{"formula": "Sn₂AuPd", "sg": "P3̄m1, trigonal", "xc": "r2SCAN", "magnetization M [Bohr magnetons per atom]": 0.00}
{"formula": "quadruple perovskite Ru₄Cu₃NdO₁₂", "xc": "r2SCAN", "remark": "4f moments left out", "magnetization M [Bohr magnetons per atom]": 0.20}
{"formula": "CaAuSb", "sg": "F-43m", "xc": "r2SCAN", "magnetization M [Bohr magnetons per atom]": 0.00}
{"formula": "Mn₂GdNa₃O₆", "sg": "P1̄, triclinic", "xc": "r2SCAN+U+rVV10", "magnetization M [Bohr magnetons per atom]": 0.00}